Computed values

[r2SCAN] orthorhombic TiTa6Rh (Amm2, No. 38): electronic density of states N(EF) with SO coupling = 0.90 per eV per atom, cohesive energy with SOC = 7.06 eV/atom
[HSE06] orthorhombic Rb4NiSbCl12 (Cmmm, No. 65): calculated energy gap including spin-orbit interaction = 1.20 eV